Calculated properties

With r2SCAN, we obtain for substitutional Cl on Co sites at the Σ11 (113)[1-10] symmetric tilt grain boundary of fluorite-type CoSi2 (solute replacing Co at 3.6 Å from the GB plane, coverage of 1 atom per 0.94 nm²) (remark: not checked against measurements) a segregation energy from a substitutional site in bulk CoSi2 (negative if bound) of 0.48 eV.